DFT results

Compound  Case  Method  Remark  Result
aqueous [Hf(C6H4NO2)(OH)3(H2O)2]  capped octahedral, singlet, ligand bound by 1 carboxyl O and 1 ring N; ligand, in any protonation state: picolinate  ωB97M-V/SMD//B3LYP-D4 with no outer waters  -  HOMO eigenvalue -9.977 eV; energy of the lowest unoccupied molecular orbital (which may be diffuse) 0.186 eV; gas-to-solution transfer energy (continuum solvent model) -162.5 kJ/mol; electric dipole moment 9.01 D
amorphous Hf2Si2O5N2  reaction Hf-O + HCl → Hf-Cl + H-O of one molecule with one Hf-O bond, at one 2.02 Å bond picked for a low transition state, with the attacked Hf bonded to 3 O and 2 N, and the leaving O to 1 Si and 1 Hf at an angle of 104° to the bond  transition-state theory on r²SCAN+rVV10  not checked against measurements; a learned potential made the glass; the attacked bond doesn't fully break; no tunnelling or back reaction  pre-exponential factor including the ZPE term at 25 °C (log10 of the value in s⁻¹) 13.4; pre-exponential factor including the ZPE term at 400 °C (log10 of the value in s⁻¹) 13.3; pre-exponential factor including the ZPE term at 900 °C (log10 of the value in s⁻¹) 13.3